Formula  Space group  System  Theory  Remark  Result
AlAu  P21/m, monoclinic  (100) top surface, current along [010], single crystal with fully diffuse surfaces  r²SCAN + a Boltzmann size-effect model  not checked against measurements; its bulk resistivity comes from a calculation that missed its lab check  electrical resistivity at T = 295 K for a square cross-section interconnect line with 5 nm width 37.5 micro-ohm cm; electrical resistivity at T = 295 K for a square cross-section interconnect line with 10 nm width 25.9 micro-ohm cm; electrical resistivity at T = 295 K for a square cross-section interconnect line with 20 nm width 20.0 micro-ohm cm
CaCu2Ge2  I4/mmm  (100) top surface, current in that plane and perpendicular to [010], single crystal with fully diffuse surfaces  r²SCAN + a Boltzmann size-effect model  not checked against measurements; its bulk resistivity comes from a calculation that missed its lab check  electrical resistivity at T = 295 K for a square cross-section interconnect line with 5 nm width 22.0 micro-ohm cm; electrical resistivity at T = 295 K for a square cross-section interconnect line with 10 nm width 14.8 micro-ohm cm; electrical resistivity at T = 295 K for a square cross-section interconnect line with 20 nm width 10.9 micro-ohm cm
CrB-type BNb  -  (010) top surface, current in that plane and perpendicular to [001], single crystal with fully diffuse surfaces  r²SCAN + a Boltzmann size-effect model  not checked against measurements; its bulk resistivity comes from a calculation that missed its lab check  electrical resistivity at T = 295 K for a square cross-section interconnect line with 5 nm width 61.0 micro-ohm cm; electrical resistivity at T = 295 K for a square cross-section interconnect line with 10 nm width 36.6 micro-ohm cm; electrical resistivity at T = 295 K for a square cross-section interconnect line with 20 nm width 24.2 micro-ohm cm
Be2Ta3  P4/mbm, tetragonal  averaged over orientations, single crystal with fully diffuse surfaces  r²SCAN with spin–orbit coupling + a Boltzmann size-effect model  not checked against measurements; its bulk resistivity comes from a calculation that missed its lab check; the phonons aren't converged  electrical resistivity at T = 295 K for a square cross-section interconnect line with 5 nm width 57.0 micro-ohm cm; electrical resistivity at T = 295 K for a square cross-section interconnect line with 10 nm width 46.5 micro-ohm cm; electrical resistivity at T = 295 K for a square cross-section interconnect line with 20 nm width 41.5 micro-ohm cm; electrical resistivity at T = 295 K for a square cross-section interconnect line with 50 nm width 38.8 micro-ohm cm